Crystal & Space group & Method & Result \\
\hline
Fe4MgY & F-43m & r2SCAN meta-GGA & interband part of Im ε(ω) at a photon energy of 3 eV 12; interband part of Im ε(ω) at a photon energy of 5 eV 7.6 \\
Sr2InUO6 & P21/c & r2SCAN+U & total magnetic moment per atom 0.00 μ_B/atom \\
ordered LaPt2Sn0.5Ge1.5 & P-4m2 & r2SCAN meta-GGA & unscreened Drude plasma energy 4.57 eV; minimum Drude plasma frequency over polarization directions 3.06 eV; lowest plasmon energy ħω_pl 13.46 eV; plasmonic FOM (−Re ε/Im ε) at 633 nm 0.16; solar-weighted absorptance of an optically thick sample 43 %; daylight transmittance of a 10 nm film 34 % \\
Pt2RhV & P4/mmm & r2SCAN meta-GGA & real part of the dielectric function at 633 nm 0.84; imaginary part of the dielectric constant at a wavelength of 633 nm 46 \\
Au3CaIn3Y2 & Amm2 & r2SCAN meta-GGA & volume 23.0 Å^3/atom \\
AsBiPt & P213 & r2SCAN meta-GGA & L* value 81; a* value 0.00; CIELAB yellow-blue coordinate b* -1; C* 1 \\
Li2SrCaCl6 & R3 & r2SCAN+rVV10 & principal EFG component Vzz at the Sr site 3.07 ×10²¹ V/m²; EFG asymmetry parameter η at the Sr site 0.00; modulus of the strontium nuclear quadrupole coupling e²Qq/h 22.6 MHz; highest-frequency Sr NQR line 3.77 MHz; principal EFG component Vzz at the Ca site 0.81 ×10²¹ V/m²; EFG asymmetry parameter η at the Ca site 0.00 \\
As3Ni4Sn & Imm2 & r2SCAN meta-GGA & shortest Ni–As distance 2.35 angstrom; shortest Ni–Sn distance 2.57 angstrom \\
Hf8AgZn3 & P4/mmm & r2SCAN meta-GGA & absorption cross section per unit volume of a small sphere in water from 400 to 700 nm 11 μm²/μm³; absorption cross section per unit volume of a small sphere in water from 700 to 1350 nm 5.2 μm²/μm³ \\
FeLi4NbO12Te2 & P1 & r2SCAN+U & hull distance 13 meV/atom; mass density 5.10 g/cc; DFT+SOC formation energy -1.966 eV per atom \\
Dy2Mo2O7 & I41/a & r2SCAN+U & second-order elastic constant C11 321 GPa; second-order elastic constant C12 148 GPa; second-order elastic constant C13 133 GPa; second-order elastic constant C33 329 GPa; second-order elastic constant C44 90.4 GPa; second-order elastic constant C66 105 GPa \\
CaK2P2Zn & Ibam & r2SCAN+rVV10 & computed direct gap Eg^dir 2.02 eV \\